Computed values

triclinic BiTaO4, Cr substituting for Bi (Cr_Bi) (site 1 of 2), 1 out of 4
functional: PBEsol+DMFT
largest long-lived d-shell local moment in the paramagnetic state: 2.960 Bohr magnetons
largest unscreened (instantaneous) d-shell local moment: 3.086 Bohr magnetons

hafnium zirconium titanium nitride Hf3Zr4TiN8 (space group P3m1, no. 156)
functional: PBEsol+DMFT
largest long-lived d-shell local moment in the paramagnetic state: 0.062 Bohr magnetons
largest unscreened (instantaneous) d-shell local moment: 1.396 Bohr magnetons

YMn2PN (space group Cmcm), (100) surface, 5.4 Å film
functional: PBEsol+DMFT
largest long-lived d-shell local moment in the paramagnetic state: 3.618 Bohr magnetons
largest unscreened (instantaneous) d-shell local moment: 3.773 Bohr magnetons

Hf-Cr-Fe-Al compound HfCrFeAl (space group F-43m, no. 216), (110) surface plane, slab thickness = 6.5 Å
functional: PBEsol+DMFT
largest long-lived d-shell local moment in the paramagnetic state: 3.530 Bohr magnetons
largest unscreened (instantaneous) d-shell local moment: 3.761 Bohr magnetons

Zr-Mn-Rh compound ZrMnRh2 (space group Fm-3m, no. 225), neutral Zr vacancy defect (Vac_Zr), cell size N_atoms = 32
functional: PBEsol+DMFT
largest long-lived d-shell local moment in the paramagnetic state: 4.061 Bohr magnetons
largest unscreened (instantaneous) d-shell local moment: 4.149 Bohr magnetons

D03 Fe3Ga (space group Fm-3m, no. 225), Co substituting for Fe (Co_Fe) (next to 8 Fe), 1 out of 24
functional: PBEsol+DMFT
largest long-lived d-shell local moment in the paramagnetic state: 2.351 Bohr magnetons
largest unscreened (instantaneous) d-shell local moment: 2.628 Bohr magnetons

Co-Ag compound CoAg (space group P-3m1, no. 164)
functional: PBEsol+DMFT
largest long-lived d-shell local moment in the paramagnetic state: 1.037 Bohr magnetons
largest unscreened (instantaneous) d-shell local moment: 1.693 Bohr magnetons

Ni3GeTe2 (space group P6_3/mmc, no. 194)
functional: PBEsol+DMFT
largest long-lived d-shell local moment in the paramagnetic state: 0.074 Bohr magnetons
largest unscreened (instantaneous) d-shell local moment: 0.991 Bohr magnetons
quasiparticle mass enhancement factor m*/mb: 1.255